With r2SCAN meta-GGA, we obtain for the (001) surface of ZrGa2Al3 (space group C2/c) (15.6 Å film) a surface energy of 0.79 J/m². Measurements on undoped ZnGeN2 (orthorhombic, Pna21) find a band gap of 3.3 eV (direct). Calculations on a W atom occupying a Ge lattice site in β-NaFeO2-type ZnGeN$_2$ (1 of 8 replaced) with AM05 yield a theoretical widest gap near the Fermi level of 2.087 eV and a theoretical gap between filled and empty levels of 0.000 eV. Calculations on a Zn atom occupying a Cu lattice site (next to 10 Co and 2 Cu) in monoclinic Co$_3$Cu$_2$ (space group #8) (1 of 12 replaced) with HSE06 hybrid DFT (remark: doubtful: the cells may be in different spin or electronic states, so their differences needn't come from the stated change) yield a density of states within about 0.4 eV of the Fermi level of 0.259 states/eV per atom, a spin polarisation near the Fermi level of -19.18 %, a net spin moment of the cell of 34.44 μB and a largest spin moment on one atom of 2.123 μB. With MACE-MPA-0 (machine-learned potential), we obtain for an Ag atom occupying an Au lattice site (next to 6 Al and 4 Au) in orthorhombic Au$_3$Al$_2$ (space group #62) (1 of 24 replaced) a substitution energy of 0.65 eV.